DFT results

| compound | system | method | remark | result |
|---|---|---|---|---|
| hydroxylated m-HfO2(001) at a bridging OH coverage of 7.6 nm⁻² | C atom (in C3H8HfN; bonded to 2 H, N and C) of the adsorbed product of the step O-H* + (O)2Hf(NEtMe)2* → (O)3Hf(NEtMe)* + HNEtMe (earlier: Hf(NEtMe)4 binds at O-H and loses NEtMe as HNEtMe, then the grafted group loses NEtMe as HNEtMe to another O-H), surface concentration Γ = 0.95 nm⁻² | r²SCAN ΔSCF on r²SCAN+rVV10 geometries | its lab check passed, but had no case like this; the product may have lower forms | C 1s binding energy (referenced to the vacuum level of the adsorbate-free surface, calibrated to one measured line) 290.80 eV |
| OH-terminated anatase TiO2(001) (4.7 terminal OH nm⁻²) | C atom (in C4H9O; bonded to O and 3 C) of the adsorbed product of the step OH* + tBuOH → OtBu* + H2O, surface concentration Γ = 0.78 nm⁻² | PBEsol ΔSCF on r²SCAN+rVV10 geometries | the real surface's full reconstruction is left out; the product may have lower forms | C 1s binding energy (referenced to the vacuum level of the adsorbate-free surface, calibrated to one measured line) 291.86 eV |
| adsorbate-free β-Si3N4(0001) | C atom (in C5HF6O2; bonded to O and 2 C, and to N of the surface; one of 2 alike) of reacted hexafluoroacetylacetone (enol) (split into C5HF6O2 (on N and Si) and H (on N)), surface concentration Γ = 0.67 nm⁻² | r²SCAN ΔSCF on r²SCAN+rVV10 geometries | its lab check passed, but had no case like this; the surface is metastable, as it has a lower form; other products may be lower | C 1s binding energy (referenced to the vacuum level of the adsorbate-free surface, calibrated to one measured line) 293.69 eV |
| dimerized Ge(100) (2×1) fully covered by OH/H pairs, one per dimer, with the OH groups in line along one side of the row | C atom (in C2H4; bonded to 2 H and C, and to Ge of the surface; one of 2 alike) of reacted C2H4 (inserted into a surface Ge-Ge bond), surface concentration Γ = 0.78 nm⁻² | PBEsol ΔSCF on r²SCAN+rVV10 geometries | other products may be lower | C 1s binding energy (referenced to the vacuum level of the adsorbate-free surface, calibrated to one measured line) 288.91 eV |
| clean Au(111) surface | C atom (in C3H9Si; bonded to 3 H and Si; one of 3 alike) of the adsorbed product of the step SiMe3(NMe2) → SiMe3* + NMe2*, surface concentration Γ = 0.86 nm⁻² | RPBE ΔSCF on r²SCAN+rVV10 geometries | its lab check passed, but had no case like this; the real surface's full reconstruction is left out; the product may have lower forms | binding energy of the C 1s photoemission line (zero at the Fermi level, calibrated using one measured line) 283.63 eV |
| bare θ-TaN(0001), ending in Ta | C atom (in C5HF6O2; bonded to 3 F and C; one of 2 alike) of reacted hexafluoroacetylacetone (enol) (split into C5HF6O2 (on Ta) and H (on Ta)), surface concentration Γ = 1.12 nm⁻² | r²SCAN ΔSCF on r²SCAN+rVV10 geometries | its lab check passed, but had no case like this; the surface is metastable, as it has a lower form; other products may be lower | binding energy of the C 1s photoemission line (zero at the Fermi level, calibrated using one measured line) 291.46 eV |
| hydroxylated β-Ga2O3(010), with 5.8 terminal OH and 5.8 bridging OH per nm² | C atom (in C4H13N2OSn; bonded to 3 H and N; one of 4 alike) of the adsorbed product of the step O-Sn(NMe2)3* + H2O → O-Sn(NMe2)2(OH)* + HNMe2 (earlier: Sn(NMe2)4 binds at O-H and loses NMe2 as HNMe2), coverage 0.73 per nm² | PBEsol ΔSCF on r²SCAN+rVV10 geometries | its lab check passed, but had no case like this; the product may have lower forms | C 1s binding energy (referenced to the vacuum level of the adsorbate-free surface, calibrated to one measured line) 290.78 eV |
| hydroxylated m-ZrO2(001) at a bridging OH coverage of 7.5 nm⁻² | C atom (in C6H16HfN2; bonded to 2 H, N and C; one of 2 alike) of the adsorbed product of the step O-H* + O-Hf(NEtMe)3* → (O)2Hf(NEtMe)2* + HNEtMe (earlier: Hf(NEtMe)4 binds at O-H and loses NEtMe as HNEtMe), surface concentration Γ = 0.93 nm⁻² | r²SCAN ΔSCF on r²SCAN+rVV10 geometries | its lab check passed, but had no case like this; the product may have lower forms | C 1s binding energy (referenced to the vacuum level of the adsorbate-free surface, calibrated to one measured line) 290.33 eV |